Computed values

At the PBEsol on HSE06 geometries level, Mg on Hf's site next to Sc on Hf's site in HfO2 (Pca21) (charge 0, spin 1/2, about C1 symmetry, nucleus: Hf with 7 O at 2.03 to 2.26 Å, 4.61 Å from the atom with the most spin) (remark: a lower, rearranged state exists; the electron may be partly the host's own) shows a Voronoi spin population of the atom of 0.001 electrons.

According to HSE06, the Si$_{\mathrm{C}}$-Ti$_{\mathrm{Si}}$ associate in 4H-SiC (4H polytype, charge +3, spin 1/2, on the quasi-cubic site of C and the quasi-cubic site of Si, about Cs symmetry, nucleus: Si with 3 C at 1.87 to 1.91 Å, 2.65 Å from the atom with the most spin, mean of 2 alike) (remark: the ground state is unsure) has a Voronoi spin population of the atom of 0.103 electrons, a site-projected net spin of s character (PAW sphere) of 0.005 electrons, a local p-channel spin population (PAW-sphere projection) of 0.036 electrons and a d-projected spin magnetization within the atom's PAW sphere of 0.006 electrons.